Calculated properties

AgP10 in P-1, No. 2; r2SCAN+rVV10; distance between nearest phosphorus atoms 2.15 angstrom; distance between the nearest silver and phosphorus atoms 2.45 angstrom
InCuPtMg in F-43m, No. 216; r2SCAN; distance between the nearest magnesium and copper atoms 2.76 angstrom; distance between the nearest magnesium and platinum atoms 2.76 angstrom; distance between the nearest platinum and indium atoms 2.76 angstrom
ScRh6GeP3 in P-6; r2SCAN; distance between the nearest rhodium and phosphorus atoms 2.23 angstrom; distance between the nearest rhodium and germanium atoms 2.52 angstrom; distance between the nearest scandium and phosphorus atoms 2.89 angstrom
AsTe2 in Pnma, No. 62; r2SCAN+rVV10; distance between the nearest arsenic and tellurium atoms 2.60 angstrom
ZnAu6Pd in I4/mmm, No. 139; r2SCAN; distance between the nearest gold and zinc atoms 2.82 angstrom; distance between the nearest palladium and gold atoms 2.82 angstrom; distance between nearest gold atoms 2.84 angstrom
K2AsF8 in C2/m, No. 12; r2SCAN; distance between the nearest arsenic and fluorine atoms 1.73 angstrom; distance between nearest fluorine atoms 1.98 angstrom; distance between the nearest potassium and fluorine atoms 2.60 angstrom
PtRh4Fe5 in P4/mmm, No. 123; r2SCAN; distance between the nearest iron and rhodium atoms 2.58 angstrom; distance between the nearest iron and platinum atoms 2.63 angstrom
TiNb3Ga4 in Pmn21; r2SCAN; distance between nearest gallium atoms 2.69 angstrom; distance between the nearest niobium and gallium atoms 2.72 angstrom; distance between the nearest titanium and gallium atoms 2.72 angstrom